Calculated properties

We ran r2SCAN on brittle cleavage parallel to the (101) crystallographic plane of tetragonal O₂Ti (space group P4₂/mnm) (structure type: rutile, bulk interlayer distance at the cut: 0.97 Å, termination: O on each side) and found that its unrelaxed E_sep (opening δ = 1.05 Å) is 2.739 J/m2, its unrelaxed E_sep (opening δ = 1.4 Å) is 3.245 J/m2, its unrelaxed E_sep (opening δ = 1.9 Å) is 3.626 J/m2, its unrelaxed E_sep (opening δ = 2.6 Å) is 3.841 J/m2, its unrelaxed E_sep (opening δ = 3.6 Å) is 3.927 J/m2 and its unrelaxed cleavage energy at full separation is 3.945 J/m2. When brittle cleavage parallel to the (10-10) crystallographic plane of hexagonal Y (space group P6₃/mmc) (cut across the 2.13 Å interlayer gap) is calculated with r2SCAN (remark: a lower, probably false magnetic state was set aside), the unrelaxed E_sep (opening δ = 1.4 Å) is 1.002 J/m2, the unrelaxed E_sep (opening δ = 1.9 Å) is 1.384 J/m2, the unrelaxed E_sep (opening δ = 2.6 Å) is 1.754 J/m2, the unrelaxed E_sep (opening δ = 3.6 Å) is 2.014 J/m2 and the unrelaxed cleavage energy at full separation is 2.151 J/m2.